First-principles data

[r2SCAN] (201)-oriented La4ON3 surface (Cmmm): surface energy = 0.7 J/m2
[r2SCAN+rVV10] Bi2SiO5 (Cmc21): volume = 14 Å³/atom